Computed values

ScHf2Ta2N4 (space group R-3m)
functional: DFT (r2SCAN)
shear modulus: 102.6 GPa
Young's modulus: 273 GPa

ZrTiBi (space group I4/mmm)
functional: DFT (PBE)
shear modulus: 32 GPa
Young's modulus: 86 GPa

Ca2ZnBi2 (space group Pmc21)
functional: r²SCAN+rVV10
shear modulus: 28 GPa
Young's modulus: 68 GPa

K3Nb3O6(BO3)2 (space group P31m)
functional: DFT (r2SCAN)
shear modulus: 49 GPa
Young's modulus: 130 GPa

Ta3Sb (space group Pm-3n)
functional: DFT (PBE)
shear modulus: 83 GPa
Young's modulus: 216 GPa

VMo2P (space group P42/mmc)
functional: DFT (r2SCAN)
shear modulus: 126 GPa
Young's modulus: 325 GPa

TmPt3 (space group Pm-3m)
functional: DFT (PBE)
shear modulus: 78.1 GPa
Young's modulus: 205 GPa

HeNiO2 (space group R-3m)
functional: r²SCAN+rVV10
shear modulus: 28 GPa
Young's modulus: 68 GPa

NiAs-type IrSn (space group P63/mmc), nonmagnetic calculation
functional: DFT (r2SCAN)
shear modulus: 62.8 GPa
Young's modulus: 168 GPa

VMoN2 (space group P63/mmc)
functional: DFT (PBE)
shear modulus: 258.2 GPa
Young's modulus: 619 GPa

Ti3ZnGa2Al4 (space group Cmmm)
functional: DFT (r2SCAN)
shear modulus: 82 GPa
Young's modulus: 199 GPa

Al2SiO5 (space group P-1)
functional: DFT (r2SCAN)
shear modulus: 115.6 GPa
Young's modulus: 282 GPa
experiment: Al2SiO5 (sillimanite, Pnma): shear modulus = 95.1 GPa (single crystal, Voigt average from single-crystal constants, Brillouin scattering), Young's modulus = 235.9 GPa

Nb2OsB2 (space group P4/mbm)
functional: DFT (r2SCAN)
shear modulus: 174 GPa
Young's modulus: 436 GPa

gamma-In2Se3 (space group P61)
functional: DFT (r2SCAN)
shear modulus: 13 GPa
Young's modulus: 33 GPa

HgCdPCl2 (space group C2/m)
functional: DFT (r2SCAN)
shear modulus: 16 GPa
Young's modulus: 43 GPa

Mg3Ir (space group P63/mmc)
functional: DFT (r2SCAN)
shear modulus: 32 GPa
Young's modulus: 86 GPa